First-principles data

An O atom (bonded to 3 In and 1 Ga; 3.15 Å from the defect) at an O vacancy holding two H (charge +2; as one H on metal and a hydroxyl; the missing O was bonded to 2 In and 1 Zn; nearest metals In at 2.1 Å, In at 2.1 Å, Zn at 2.6 Å, Zn at 3.6 Å and Zn at 3.6 Å) in low-density amorphous InGaZnO4 (5.53 g/cm³) was studied in r2SCAN (remark: such values missed their lab check; a learned potential made the glass), where its C_Q (e²qQ/h) of ¹⁷O equals -2.49 MHz and its asymmetry ηQ of the quadrupole coupling tensor equals 0.22.